Bi<sub>4</sub>SnTe<sub>7</sub> in #164, (0001) slab, Te termination above Bi, Te and Bi, from the bulk band edges | hybrid DFT (HSE06) | electron affinity 4.39 eV
SmAsS in #62, (010) slab, SmAsS termination above SmAsS | DFT (r2SCAN) | tensile surface stress averaged over directions 0.9 N/m
Ti5Ge3 in P63/mcm, neutral Ge vacancy, Ge-rich | DFT (r2SCAN) | unrelaxed formation energy 4.15 eV
Li<sub>2</sub>In<sub>2</sub>SiSe<sub>6</sub> in #9, lithium antisite on the indium site, Wyck. 4a, frac. coords. 0.34 0.07 0.01 | hybrid DFT (HSE06) (remark: further charges may be stable) | transition level above valence band (0/-2) 1.02 eV | transition level below conduction band (0/-2) 1.44 eV